Q: What does r2SCAN+U give for double perovskite Sr2FeWO6?
A: The electron band mass is 2.40 m_0.

Q: What does r2SCAN give for BiSc2RuO8 (Cmmm, #65)?
A: The cell volume per atom is 12.2 Å3/atom.

Q: What does r2SCAN give for Zr5CuPb3 (P63/mcm, #193)?
A: The N(EF) including spin-orbit coupling is 0.68 per eV per atom.

Q: What does r2SCAN give for GaSnF5 (C2/c)?
A: The shortest Ga–F distance is 1.86 angstrom and the shortest Sn–F distance is 2.14 angstrom.

Task: estimate the r2SCAN result for PbTi2O5 (Pmmn, #59).
Answer: first-order pressure coefficient of the electronic gap -141 meV/GPa, calculated bandgap volume deformation potential αV 4.13 eV, calculated hydrostatic deformation potential of the lowest direct gap (dE/d ln V) 3.47 eV and bulk modulus B 29.3 GPa

Q: What does r2SCAN give for AgAsOSe (P21)?
A: The b-axis hole effective mass is 0.71 m_0, the hole effective mass at 7 degrees from the crystallographic a direction is 1.4 m_0 and the hole effective mass at 7° from the normal to the ab plane is 9.4 m_0.

Q: What does r2SCAN+rVV10 give for Ca6P3N (R-3, #148)?
A: The cell volume per atom is 25.8 Å3/atom.

Task: estimate the r2SCAN result for NdNiIn (P-62m, #189).
Answer: Re εr at 633 nm wavelength 1.7 and imaginary part of the dielectric function at 633 nm 25